## rhombohedral LaAlO3 in R-3c, (01-18) surface
r2SCAN results
surface energy: 1.59 J/m2

## Ba<sub>2</sub>Mg<sub>3</sub>Si<sub>4</sub>(203) surface in C2/m
r2SCAN results
surface energy: 0.66 J/m2

## Sc<sub>2</sub>BiSe(10-11) surface in P6<sub>3</sub>/mmc
r²SCAN+rVV10 results
surface energy: 0.98 J/m2

## Ba<sub>3</sub>Al<sub>10</sub>TiO<sub>20</sub>(100) surface in C2/m
r2SCAN results
surface energy: 1.30 J/m2